Computed values

- monoclinic HfO2 (P21/c), Rh on Hf's site, charge +2, spin 3/2, about C1 symmetry, nucleus: Hf with 7 O at 2.02 to 2.27 Å, 3.88 Å from the atom with the most spin: DD-PBE0 on HSE06 geometries (remark: hardly checked against measurements for such a metal; a lower, rearranged state exists; the isotropic part lacks core polarization) isotropic ¹⁷⁷Hf hyperfine coupling a -5.57 MHz, axial ¹⁷⁷Hf hyperfine coupling b (A∥ = a + 2b) -0.19 MHz